Computed values

When Si–N bond cleavage by H₃PO₄ together with H₃O⁺ in the silicon nitride cluster model Si(OH)₃-NH₂ in aqueous solution (3 further explicit waters, etchant at 1 mol/L, its parts already together, associative path) is calculated with ωB97M-V/SMD//B3LYP-D4 (remark: this method missed its lab check; the change with temperature is unreliable; ωB97M-V's Si-N barriers are far below those from measured etch rates), the Gibbs free energy barrier at 160 °C (largest rise from the reactants or any preceding minimum) is 27.3 kJ mol⁻¹ and the log10 of the Eyring rate constant per bond (s⁻¹) at 160 °C and 1 M preassociated etchant is 9.7.